LaYCu2Si2, (11-20) slab, around 8 Å in thickness, indices relative to the ordered structure's axes, outermost Cu exchanged for Ag by optB88-vdW -> work function Φ 3.8 eV